Within PET-MAD-S 1.6 (machine-learned potential), TiW (Cmmm) ([010] axis strained uniaxially by -1.5%) is found to have a volume of 16.1 Å³/atom.

ordered Ge0.5Si2.5N4 (Pm) was studied in PET-MAD-S 1.6 (machine-learned potential), where its volume equals 10.7 Å³/atom.

Within PBE, PbSi2N4 (I-42d) is found to have a volume of 12.1 Å³/atom.

Within PBEsol, ordered Cs0.5Rb0.5PbI3 (P4/mmm) is found to have a volume of 48.9 Å³/atom.